Q: What does HSE06 give for a Si substitutional on Ga adjacent to a vacant In site in IGZO (P2/m, #10) (Ga and Zn ordered in rows, charge -1, spin 1/2, on the In site with 6 O at a mean 2.19 Å, about C1 symmetry, nucleus: Ga with 5 O at 1.87 to 2.15 Å, 4.79 Å from the atom with the most spin) (remark: the sign means little, as η is near 1)?
A: The quadrupole coupling eQVzz/h of ⁶⁹Ga is -7.59 MHz and the field-gradient asymmetry η is 0.95.

Q: What does r2SCAN+rVV10//rev-vdW-DF2 give for the reaction Rh(acac)(CO)2* + O* → Rh(CO)2* + CH3C(O)2CHC(CH3)O* on Rh(211) (acac: acetylacetonate) (remark: the same calculation in rev-vdW-DF2 missed its lab check; the slab's lower magnetic state isn't used)?
A: The activation barrier from the separately adsorbed reactants is 1.96 eV.

Task: estimate the RPBE//r2SCAN+rVV10 result for the etch step Cl2(g) → Cl (on a further Si) + Cl (on the site's own Si and its neighbour Si), with the surface's Si-Si parted (the first reaction of Cl2 near the Si-H end group's bond of (*Si)2(*SiH)SiH) on Si(100)-(2×1):H with one H on each dimer atom (lateral cell area of 1.18 nm²) (remark: not checked against measurements).
Answer: adsorption energy before reaction (negative if bound) 0.10 eV and reaction energy (from the separated reactants to the product) -0.77 eV

Q: What does RPBE at r2SCAN's lattice give for Nb on Hf's site next to interstitial N in monoclinic HfO2 (P21/c) (charge 0, at a 3-fold site of O, C1 symmetry) (remark: the structure may be metastable in r2SCAN)?
A: The bond length N-O (at the defect) is 1.479 Å.